Computed values

| Compound | System | Method | Mean 2D Young's modulus [N/m] |
|---|---|---|---|
| InSe | free-standing 2D crystal | SevenNet-0 (machine-learned potential) | 33.42 |
| MoTe2 | free-standing 2D crystal | PBEsol | 87.81 |
| LuNaAsCl | free-standing 2D crystal | PET-MAD-S 1.6+D3(BJ) (machine-learned potential) | 48.52 |
| As | free-standing 2D crystal | SevenNet-l3i5 (machine-learned potential) | 28.85 |
| LiAlI4 | free-standing 2D crystal | PET-OMAD-S (machine-learned potential) | 22.16 |
| AlN | free-standing 2D crystal | PBEsol | 112.8 |
| ordered ReS1.5Se0.5 | free-standing 2D crystal | MACE-MPA-0 (machine-learned potential) | 126.0 |
| ZrS2 | free-standing 2D crystal | LDA | 78.51 |
| Pb2SSe | sheet | r2SCAN | 39.19 |
| SnSe | sheet | LDA | 30.51 |
| CaSnF2I2 | free-standing 2D crystal | PBEsol | 54.75 |
| TaS2 | free-standing 2D crystal | PET-OMat-S (machine-learned potential) | 85.70 |